Calculated properties

crystal & space group & system & theory & remark & result \\
\hline
ordered Hf0.5Zr0.5O2 & Pc & C–Ti complex (C_O–Ti_Hf), +2 charge state, polar o-phase, Hf and Zr ordered on alternate (001) planes, O site with O–Hf = 2.04–2.13 Å (×2) and O–Zr = 2.17 Å (×1) & r²SCAN & such values missed their lab check, which had only other elements & initial-state Hf 4f BE shift vs. pristine bulk (one atom, 2.8 Å from defect center) 0.03 eV; initial-state Zr 3d BE shift vs. pristine bulk (one atom, 3.0 Å from defect center) 0.43 eV; initial-state Zr 3d BE shift vs. pristine bulk (one atom, 3.2 Å from defect center) 0.44 eV; initial-state Zr 3d BE shift vs. pristine bulk (one atom, 3.7 Å from defect center) 0.47 eV \\
ordered GeSe0.75S0.25 & P-1 & N at an interstitial site (N_i), ordered alloy & r2SCAN+rVV10 & - & Bader charge on N for defect charge state q = -1 -1.59 e; Bader charge on N for defect charge state q = -3 -1.60 e \\
amorphous In-Ga-Zn oxide (In:Ga:Zn = 2:1:2) & - & O atom (bonded to 2 In and 1 Ga; to 2 In and 2 Ga without the defect; 2.26 Å from the defect) at an O vacancy (charge +2; the missing O was bonded to 1 In, 1 Ga and 2 Zn; nearest metals Ga at 2.1 Å, Zn at 2.4 Å, In at 2.6 Å, Zn at 2.8 Å and In at 3.1 Å) & LAK on r2SCAN geometries & such values missed their lab check; a learned potential made the glass; includes a lasting rearrangement of the glass & C_Q(¹⁷O) 4.59 MHz \\
scandium-doped tetragonal HfO2 (space group P42/nmc) with Sc on 6.25% of its cation sites and compensating vacancies on 1.56% of its O sites & - & lattice-matched to the polar phase's (001) plane under -2% biaxial strain, own minimum-energy orientation, cation disorder from a single Hf30Sc2O63 SQS & r2SCAN+rVV10 & - & mean Bader charge on Hf atoms 2.73 e \\
amorphous Y2Si2O7 & - & one Kr atom & PBE0-D3(BJ) on r2SCAN+rVV10 geometries & not checked against measurements; a learned potential made the glass; in some cells a lower path may be missing, or counted from a lower form of the glass & energy barrier for permeation from the gas phase to the highest saddle point on the most favourable path through the glass, median across 5 simulation cells 4.48 eV; median diffusion activation energy ED (5 cells, maximum along the most favourable pathway through the glass, measured from the most stable site) 3.32 eV \\
amorphous In-Ga oxide (In:Ga = 1:5) & - & O atom (bonded to 1 In and 2 Ga; to 3 Ga without the defect; 2.91 Å from the defect) at an O vacancy holding one H (charge -1; as H on metal; the missing O was bonded to 1 In and 2 Ga; nearest metals In at 1.9 Å, Ga at 2.0 Å, Ga at 2.8 Å, Ga at 3.5 Å and Ga at 3.6 Å) & r²SCAN & not checked against measurements; a learned potential made the glass; it may ionize in a larger cell; metals trap two of the electrons, and in HSE06 such forms are almost never as stable as charge +1; without the cell's charged background, about 0.2 eV higher per unit of positive charge; with the core hole its sign may differ & O 1s XPS binding energy shift (initial-state approximation) referenced to the mean of all O sites in the defect-free film -0.17 eV; initial-state oxygen 1s core-electron binding energy minus that of the same atom without the defect -0.38 eV \\
RuO2 & P42/mnm & N trapped at a vacancy of Ru, N next to 1 O, one O atom moved from its own site to a site of Ru, including the vacancy's formation, N taken from N2 gas, removed Ru referred to the pure element & r²SCAN & not checked against measurements; run without spin, though r2SCAN would give the crystal moments & E_sol (no ZPE) 5.00 eV; zero-point-corrected energy of solution ΔE_sol 5.06 eV \\
substitutional Co on the Al site at the Σ3 (112)[1-10] symmetric tilt grain boundary of CsCl-type RhAl & - & one segregated atom for every 0.87 nm² of boundary & r²SCAN & not checked against measurements & Rice-Wang change in work of separation per solute atom, solute at its most stable site on either fracture surface (negative if embrittling) 0.43 eV; change in the Griffith work of interfacial separation due to the solute (most stable site on either fracture surface) 0.08 J/m²; free-surface segregation energy ΔE_seg^FS in RhAl, relative to the solute on a substitutional bulk site, for the most stable site on either fracture surface (negative = segregation favored) 0.21 eV \\
Ir(111) (clean surface) & - & C atom (bonded to O and Co, and to Ir of the surface; one of 3 alike) of intact adsorbed Co(CO)3(NO), areal coverage of 0.98 per square nanometer & r2SCAN on r2SCAN+rVV10 geometries & at best metastable, as a reacted form is lower & ground-state partial charge on C from Bader analysis 0.88 e; QTAIM charge of C in the presence of the core hole, including the hole's charge 0.20 e; number of electrons gained by the adsorbate on core-hole formation from Bader analysis, which overestimates the charge transfer 1.06 \\
SiO2(101) (α-cristobalite, 4.9 single silanols/nm²) & - & band of the bend of OH bonded to Si (mixed with the Si-O stretch of OH bonded to Si; motion of the slab's own bonds; the lower in wavenumber of 2 such; one mode per cell) at the reacting site before the step O-SiMe3* + HfCl4 → O-HfCl3* + SiMe3Cl (earlier: SiMe3(NMe2) binds at O-H and loses NMe2 as HNMe2), 1.6 nm² surface cell & PBEsol & such values missed their lab check in r2SCAN+rVV10 & band position (harmonic approximation) 874 cm⁻¹ \\
single Pt adatom on Ge(100)-(2×1):H (1 H per Ge dimer atom) & - & - & PBEsol & the same calculation in r2SCAN+rVV10 missed its lab check on barriers; a lower site may have been missed; the adatom is metastable, as it's lower once it enters or rearranges the surface; it may sink or react before it hops; it has partly or wholly broken a bond of the surface & lowest hopping diffusion barrier 0.380 eV \\
one adsorbed Ni atom on a (0001)-oriented Ru substrate compressed by 3% along both in-plane directions & - & - & transition-state theory on r2SCAN+rVV10 & not checked against measurements & Γ_hop per path in the easiest direction at 25 °C 1e+09 s⁻¹; Γ_hop per path in the easiest direction at 100 °C 5.3e+09 s⁻¹; Γ_hop per path in the easiest direction at 250 °C 3.5e+10 s⁻¹; Γ_hop per path in the easiest direction at 400 °C 1e+11 s⁻¹ \\
the aqueous cleavage of the Si-N bond of Si(CH3)(OH)2-NHSiH3 (a cluster model of SiCN) by water (helped by NH3) & - & 3 further explicit waters, etchant at 1 mol/L, an alternative to the lowest path found, associative path & PBE0-D3(BJ)/SMD//B3LYP-D4 & this method missed its lab check; ωB97M-V's Si-N barriers are far below those from measured etch rates & overall free-energy barrier ΔG‡ (25 °C, largest climb from the reactants or any earlier minimum) 87.4 kJ mol⁻¹ \\
gas-phase silylation reaction VOCl3 + SiH2Cl2 → VO(SiHCl2)Cl2 + HCl & - & - & CCSD(T)//ωB97X-D3(BJ) & not checked against measurements; its basis overbinds saddles with such heavy atoms, so the barrier is probably too low & enthalpy of the singlet transition state relative to the separated reactants at 298 K 155.7 kJ mol⁻¹ \\
non-crystalline In2O3 & - & O atom (bonded to 3 In; 3.13 Å from the defect) at an O vacancy (charge +2; the missing O was bonded to 3 In; nearest metals In at 2.1 Å, In at 2.2 Å, In at 2.4 Å, In at 2.8 Å and In at 3.3 Å) & LAK on r2SCAN geometries & such values missed their lab check; a learned potential made the glass & C_Q(¹⁷O) 6.25 MHz \\
C at an interstitial site near the interface between (11-20)-oriented 4H-SiC and its SiO2 overlayer & - & 2.5 Å into the amorphous SiO2 from interface 2, bonded to 2 O + 1 Si at charge +2, bonded to 2 O + 1 Si at charge -2, Fermi level at the VBM of 4H-SiC, against graphite & HSE06 & one site in one model; includes a wider rearrangement of the stack; its rebonding leaves an atom further out short of a bond; not checked against measurements & defect formation energy in charge state -1 5.81 eV; defect formation energy in charge state -2 8.93 eV \\
fluorinated (-111) surface of monoclinic HfO2, carrying 18.3 F per nm², after 4.6 exchanges per nm², each of an O for 2 F & - & one impact of a neutral 50 eV Ar atom, perpendicular incidence, aimed 0.1 Å off the highest Hf atom, path 1.35 Å from F (1.2 Å above the top) and 1.67 Å from F (1.0 Å above the top), substrate at 0 K, depths from the host's highest atom, positive downward, negative above & r2SCAN molecular dynamics & one trajectory, not a mean & ΔPE at 28.7 fs 10.78 eV; ΔPE at 36 fs 8.02 eV; ΔPE at 43.1 fs 10.82 eV; ΔPE at 50.1 fs 11.92 eV; ΔPE at 90.5 fs 13.87 eV; ΔPE at 299.6 fs 15.61 eV \\
the gas-phase protolysis Si(CH3)(NH2)3 + NH3 → Si(NH2)4 + CH4 & - & - & r2SCAN-D4//ωB97X-D3(BJ) & the same calculation in ωB97M-V missed its lab check on activation energies & enthalpy of the singlet transition state relative to the separated reactants at 298 K 162.8 kJ mol⁻¹ \\
ordered Mg0.75Cd0.25Te & P-43m & As replacing Te (As_Te), ordered alloy & r2SCAN+rVV10 & - & closest arsenic–magnesium distance, charge state +1 2.56 Å; distance of the As atom from the lattice site, charge +1 0.87 Å; closest arsenic–magnesium distance, charge state 0 2.61 Å; distance of the As atom from the lattice site, charge 0 0.15 Å \\
Ge atom occupying an Zr site in amorphous Ni50Zr50 & - & arithmetic mean over sites & r²SCAN & a learned potential made the glass & Bader charge of Ge -0.70 e; volume assigned to germanium by Bader partitioning of the charge density 19.4 Å³; local moment on the Ge atom 0 μB; shortest Ge–X distance (X = any atom) 2.46 Å \\
c-BAs & - & Sc replacing B (Sc_B) & DD-RSH-CAM & - & closest scandium–boron distance, charge state +1 2.31 Å; distance of the Sc atom from the lattice site, charge +1 1.70 Å; closest scandium–arsenic distance, charge state 0 2.36 Å; distance of the Sc atom from the lattice site, charge 0 1.22 Å \\
amorphous InGaZnO_x (In/Ga/Zn molar ratio 3/1/1) & - & O atom (bonded to 2 In and 1 Ga at 1.83 to 2.08 Å), undefected host, quenched structure no. 5 & LAK on r2SCAN geometries & such values missed their lab check; a learned potential made the glass & C_Q(¹⁷O) 4.84 MHz \\
ZrF4⁻ + PH3 dissociation channel of gas-phase ZrF4(PH3)⁻ (a loose complex of fragments) & - & - & ωB97M-V//ωB97X-D3(BJ) & not checked against measurements & dissociation energy D_0 0.15 eV \\
amorphous In-Zn oxide (In:Zn = 1:3) & - & Zn atom (bonded to 3 O and 1 H; to 3 O without the defect; 1.66 Å from the defect) at interstitial H (charge -1; as H on metal; nearest metals Zn at 1.6 Å, Zn at 1.7 Å, Zn at 2.0 Å, Zn at 2.6 Å and Zn at 3.4 Å) & r²SCAN & such values missed their lab check; a learned potential made the glass; usually not the lowest form at this charge & ⁶⁷Zn quadrupole coupling C_Q (eQV_zz/h) 13.4 MHz; ηQ 0.87 \\
amorphous InGaZnO_x (In/Ga/Zn molar ratio 2/3/1) & - & O atom (bonded to 2 In and 1 Zn; 2.43 Å from the defect) at an O vacancy holding two H (charge +2; as one H on metal and a hydroxyl; the missing O was bonded to 2 In and 1 Ga; nearest metals Ga at 1.8 Å, In at 2.1 Å, In at 2.5 Å, Ga at 2.9 Å and Zn at 3.1 Å) & r²SCAN & such values missed their lab check; a learned potential made the glass & C_Q(¹⁷O) 5.50 MHz; ηQ 0.36 \\
Si3N4(0001) (β phase, NH2: 6.0 nm⁻², NH: 6.0 nm⁻²) & - & C atom (in C4H14HfN3; bonded to 3 H and N; one of 4 alike) of the adsorbed product of the step N-Hf(NMe2)3* + NH3 → N-Hf(NH2)(NMe2)2* + HNMe2 (earlier: Hf(NMe2)4 binds at N-H and loses NMe2 as HNMe2), areal coverage of 0.67 per square nanometer & PBEsol ΔSCF on r2SCAN+rVV10 geometries & not checked against measurements; the product may have lower forms & C 1s core-level shift (CLS) vs. C bonded to 3 H and N in gas-phase TDMAH, averaged over 8 such atoms -1.69 eV \\
amorphous GaZnO_x (Ga/Zn = 2/1) & - & Ga atom (bonded to 4 O at 1.84 to 1.86 Å), undefected host, quenched structure no. 5 & r2SCAN with semicore states & such values missed their lab check; a learned potential made the glass; the sign means little, as η is near 1 & ⁷¹Ga quadrupolar coupling constant C_Q 14.5 MHz \\
o-phase Hf0.5Zr0.5O2(100) on an amorphous SiO2 layer & - & O atom (bonded to 1 Si at 1.64 Å, 1 Zr at 2.18 Å and 1 Hf at 2.27 Å; 2.9 Å from the defect's centre; 0.1 Å into the orthorhombic Hf0.5Zr0.5O2 from the interface) at an O vacancy with added Cl (charge -1; 0.1 Å into the amorphous SiO2 from the interface) in a stack & HSE06 ΔSCF & atoms' shifts narrowly missed their lab check; one small model of the interface; the alloy is an ordered stand-in; includes a wider rearrangement of the stack; atoms move off their sites & O 1s core-level shift vs. the average line in pristine orthorhombic Hf0.5Zr0.5O2 0.36 eV \\
hydroxylated (0001) surface of α-Al2O3 at a bridging OH coverage of 15.3 nm⁻² & - & band of the symmetric C-H stretch of CH2 bonded to two C (one mode per cell) at the reacting site after the step O-H* + Ru(EtCp)2 → O-Ru(EtCp)* + EtCpH, 1.4 nm² surface cell & r2SCAN+rVV10 & the product may have lower forms & mean bond length ⟨r⟩ of the stretching bonds 1.099 Å; Cartesian interatomic force constant along the bond 28.0 eV/Å² \\
free-standing HfO2 slab (parent phase: monoclinic P21/c, orientation: (111), cation layers: 6) & - & bare, 1 La_Hf + 1 H_i per 49 Å² cell, dopants in the second cation layer & r2SCAN+rVV10 & not checked against measurements & average bond-vector distortion on doping, cation layer 1 counted from the dopant side 1.00 Å; average bond-vector distortion on doping, cation layer 2 counted from the dopant side 0.40 Å; average bond-vector distortion on doping, cation layer 3 counted from the dopant side 0.08 Å; average bond-vector distortion on doping, cation layer 4 counted from the dopant side 0.02 Å; average bond-vector distortion on doping, cation layer 5 counted from the dopant side 0.00 Å; average bond-vector distortion on doping, cation layer 6 counted from the dopant side 0.00 Å \\
subsurface F interstitial at the Al-terminated RuAl(100) surface & - & F adlayer at 9.8 at./nm² (7 at./cell), most weakly held atom buried at its energetically preferred site no more than 2.15 Å down, rest of the layer still on the surface & RPBE on rescaled rev-vdW-DF2 geometries & the same calculation in rev-vdW-DF2 missed its lab check on pure metals & relative energy (on-surface fluorine taken as zero) 2.65 eV \\
H in place of one Ti atom 0.8 Å below the Si/Ti-terminated TiSi(210) surface & - & axes b < c < a, H sits at the side of the vacancy, whose formation is included & BEEF-vdW on rescaled rev-vdW-DF2 geometries & the same calculation in rev-vdW-DF2 missed its lab check on pure metals & energy to substitute H for Ti, with H from ½ H2(g) and Ti returned to Ti(s) 2.74 eV; energy of the impurity at this site relative to the same kind of site 5.1 Å deep (negative means more stable here) -0.70 eV \\